Calculated properties

Task: estimate the r2SCAN result for orthorhombic HfMnS4Zn [Imma].
Answer: average net Bader charge per Zn atom 1.00 e, average net Bader charge per Mn atom 1.30 e, average net Bader charge per Hf atom 2.28 e and average net Bader charge per S atom -1.14 e

Task: estimate the r2SCAN result for tetragonal Al4Ba2In3Zn [P-4m2].
Answer: avg. Im ε_inter for λ from 800 to 2500 nm 24

Q: What does r2SCAN give for hexagonal Al3RhSn2Y3 [P-62m] (remark: metallic, and in good metals electrons carry most of the heat)?
A: The Wiedemann–Franz electronic thermal conductivity at 300 K is 21 W m-1 K-1, the bulk modulus divided by modulus of rigidity is 1.41, the speed of longitudinal sound waves is 5.36 km s⁻¹, the sound velocity vT (shear mode) is 3.23 km s⁻¹, the average acoustic velocity is 3.58 km s⁻¹, the Debye temperature is 381 K and the amorphous limit of the lattice thermal conductivity is 0.84 W m-1 K-1.

Q: What does r2SCAN give for ScHfRu2 [P4/mmm]?
A: The lightness (L*) is 75, the CIE 1976 a* coordinate is 0.00, the yellowness (b*) is 5 and the CIELAB chroma is 5.

Task: estimate the r2SCAN result for orthorhombic Cu5Mg8Y5 [Pmma].
Answer: elastic modulus c44 34.8 GPa, elastic modulus c55 25.3 GPa and elastic modulus c66 45.4 GPa

Task: estimate the r2SCAN+rVV10 result for monoclinic Bi2S6SmTl3 [C2/m] (remark: 4f levels left out).
Answer: calculated band gap 1.21 eV

Q: What does r2SCAN+rVV10 give for BiTi2Se6 [C2/m]?
A: The interband imaginary permittivity ε″ at 3 eV is 8.6 and the interband imaginary permittivity ε″ at 5 eV is 9.8.

Task: estimate the r2SCAN result for monoclinic ordered Rb0.4Na0.6H [C2/m].
Answer: formation energy relative to the convex hull 21 meV atom⁻¹, atomization energy per atom 1.89 eV atom⁻¹ and mass per unit volume 2.17 g cm⁻³

Q: What does r2SCAN shifted to the HSE06 gap give for monoclinic NbO12P4 [C2/c]?
A: The principal index of refraction at λ = 589 nm with vibration direction 47° from c is 1.66, the real part of the refractive index for E ∥ b at 589 nm is 1.66 and the principal refractive index at 589 nm (20° from a) is 1.75.

Q: What does r2SCAN give for TaNb14Mo [P4/mmm]?
A: The Ta-5d N(EF) per eV per Ta atom is 1.23, the Nb-4d N(EF) per eV per Nb atom is 1.15 and the Mo-4d N(EF) per eV per Mo atom is 0.86.

Task: estimate the HSE06 result for monoclinic Cl5NaTc [C2/c].
Answer: calculated smallest direct gap 2.48 eV

Q: What does r2SCAN give for V2WAl [P4/mmm]?
A: The calculated band gap is 0.00 eV.